Calculated properties

formula, symmetry, system, functional, remark, result
β-Si3N4, P6_3/m, Al on the Si site, r2SCAN with HSE06 band edges, the host's gap may be too narrow; this method missed its lab check, (0/−) CTL above the VBM 0.87 eV; (0/−) CTL below the CBM 4.90 eV
"Ru(0001), with a quarter layer of O in hcp hollows (2×2)", -, "surface O atom (bonded to 3 Ru, and to Al of the adsorbate; 0.1 Å above the adsorbate-free surface's top heavy atom) beside intact adsorbed AlMe2(OiPr), coverage 0.99 per nm²", PBEsol ΔSCF on r2SCAN+rVV10 geometries, "its lab check passed, but had no case like this", O 1s XPS peak position on a Fermi-referenced binding-energy scale calibrated with one measured line 530.88 eV
substitutional Au on the Ta site in amorphous Ru37Ta37N26, -, averaged over sites, PBEsol on r2SCAN geometries, not checked against measurements; a learned potential made the glass; only 1 site gave a value; sites were chosen for an easy hop of the host's atom, "solute–vacancy binding energy for an adjacent Ta vacancy (positive = attraction) -0.27 eV; migration energy for exchange with a neighbouring Ta vacancy 0.97 eV; ΔQ relative to Ta self-diffusion (ΔEm − Eb, vacancy mechanism, Eb > 0 for attraction) -0.20 eV"
"(100)-oriented Si (2×1 reconstruction, starting termination of one H per dimer atom, subsequent HCl uptake of 0.8 nm⁻²)", -, "recoil ejection of H from the surface, H bonded to 1 surface Si atom and 0.49 Å lower than the highest atom, initial velocity along the outward normal, 1.18 nm² supercell, T = 0 K", r²SCAN, this method missed its lab check on differences between elements' cohesive energies, rigid dissociation energy for loss of neutral H (no atoms relaxed) 3.50 eV
gas-phase reaction Mo(iPr)Cl5 → MoCl5 + iPr, -, -, PBE0-D3(BJ), -, "BDE_298 45.4 kJ mol⁻¹; ΔrS(298 K, 1 bar) 204 J/(mol K)"
heavily B-doped Si3Ge (P-4m2) with 2.08% substitution on the Ge sublattice (2.5×10²⁰ cm⁻³), -, "ordered alloy supercell, periodic charge-neutral doping, pristine r2SCAN lattice constants, SOC not included", LAK on r2SCAN geometries, not checked against measurements, rigid-band Fermi energy measured downward from the valence band edge of the dopant-free host at matched hole density 0.143 eV; rigid-band DOS at EF of the host at the same p-type carrier concentration 2.9e+21 per eV per cm³
an adatom of Au on free-standing monolayer 2H-WS2, -, -, r2SCAN+rVV10, not checked against measurements, neutral defect formation energy referenced to fcc Au 2.85 eV
the aqueous cleavage of the Si-O bond of Si(NHSiH3)2(OH)-OSiH3 (a cluster model of silicon oxynitride) by water, -, "3 further explicit waters, in pure water, associative path", ωB97M-V/SMD//B3LYP-D4, this method missed its lab check, Gibbs free energy barrier at 25 °C (largest rise from the reactants or any preceding minimum) 87.1 kJ mol⁻¹; lg(k/s⁻¹) per bond from Eyring theory in pure H2O at 25 °C -2.5